Calculated properties

## NH2-terminated α-cristobalite SiO2(101) (4.9 NH2/nm²), band of the Si-N stretch of NH2 bonded to Hf and Si (2 modes per cell) at the reacting site after the step N-H* + HfCl4 → N-HfCl3* + HCl, 1.6 nm² cell
PBEsol results
remark: such values missed their lab check in r2SCAN+rVV10; one of several forms of this termination; the product may have lower forms
intensity-weighted ⟨ν̃_harm⟩: 813 cm^-1